At the r2SCAN+rVV10 level, the (111) surface of VZn6 (Fm-3m) shows a γ_surf of 1.26 J/m².